Simulation summary

With DFT (PBEsol), we obtain for the (100) facet of W2B3 (Imm2) (t_film = 7.6 Å) a work function of 5.14 eV.

Calculations on a 2D sheet of ordered WS1.5Te0.5 (C2/m) (layer number N = 1) with r2SCAN-L yield an electron effective mass of 0.45 m_e.